Calculated properties

- As2Se3 (space group C2/m), Re dopant on an As site, Wyckoff position 4i, 6-fold coordinated by Se, average bond length 2.68 Å: r2SCAN+rVV10 Bader charge of the Re atom in charge state +2 1.05 e, Bader charge of the Re atom in charge state +1 1.04 e, Bader charge of the Re atom in charge state -1 0.81 e
- cuprite (Cu2O), Re dopant on a Cu site: r2SCAN meta-GGA (remark: this charge state isn't settled) Bader charge of the Re atom in charge state +2 0.85 e
- S3SeZn4 (space group P-43m), Re dopant on a Zn site, atomically ordered alloy: r2SCAN meta-GGA Bader charge of the Re atom in charge state +3 1.32 e, Bader charge of the Re atom in charge state +2 1.18 e, Bader charge of the Re atom in charge state +1 1.02 e, Bader charge of the Re atom in charge state -1 0.64 e